Simulation summary

At the DFT (r2SCAN) level, Rh6Ga5Si in Immm, #71 shows an electrons per atom (filled shells, Si 3p) of 2.5 and a band centre from the Fermi level (filled shells, Si 3p) of -5.25 eV.

According to DFT (r2SCAN), Zr2FeCoIr2Al2 in P-4m2, #115 has a shear modulus of 102 GPa, a Young's modulus of 261 GPa, a Poisson ratio of 0.28, a density of 10.2 g/cm³, a hydrostatic bulk modulus of 197 GPa and a universal anisotropy index of 0.06.

At the DFT (r2SCAN) level, Y2IrAu in P4/mmm, #123 shows a mean Bader basin volume (Y) of 14.6 Å³, a mean Bader basin volume (Ir) of 28.1 Å³ and a mean Bader basin volume (Au) of 28.7 Å³.

At the r2SCAN+rVV10 level, Fr2MnS2 in Ibam shows a net moment of 0.0 μB per atom.

At the DFT (r2SCAN) level, Co5Ni4Rh in P1, #1 shows a states at the Fermi level per eV per atom of its element (Co 3d) of 0.90, a states at the Fermi level per eV per atom of its element (Ni 3d) of 0.81 and a states at the Fermi level per eV per atom of its element (Rh 4d) of 0.59.

At the hybrid DFT (HSE06) level, MgMn2(BO3)2 in R3 shows a calculated least direct gap of 4.73 eV.

At the DFT (r2SCAN) level, YNiZn11 in C2/m, #12 shows a mean Bader charge (Y) of 1.63 e, a mean Bader charge (Ni) of -0.46 e and a mean Bader charge (Zn) of -0.11 e.

At the r2SCAN+rVV10 level, TaO2I in Cmcm, #63 shows an electron mass within layers of 0.33 m_e, an electron density of states mass of 1.2 m_e, an effective density of conduction states at 300 K of 3.4e+19 per cm³, a distance to the next conduction band of 0.31 eV, a hole mass of 0.85 m_e and a hole mass within layers of 0.65 m_e.

According to DFT (r2SCAN), PbZn2(BO3)2 in Pccn, #56 has a shear modulus of 22.3 GPa, a Young's modulus of 58.5 GPa, a Poisson ratio of 0.31, a density of 5.13 g/cm³, a hydrostatic bulk modulus of 47.4 GPa and a universal anisotropy index of 2.6.

At the DFT (r2SCAN) level, Cs3GeF7 in P4/mbm shows a shear modulus of 11.1 GPa, a Young's modulus of 29.1 GPa, a Poisson ratio of 0.32, a density of 4.60 g/cm³, a hydrostatic bulk modulus of 26.0 GPa and a universal anisotropy index of 1.8.

At the DFT (r2SCAN) level, Dy2HfS5 in Pnma, #62 shows a mean Bader charge (Dy) of 1.97 e, a mean Bader charge (Hf) of 2.25 e and a mean Bader charge (S) of -1.24 e.

According to DFT (r2SCAN), La3Ni2In3 in C2/m has a resistivity times mean free path along worst axis of 47.8 ×10⁻¹⁶ Ω m².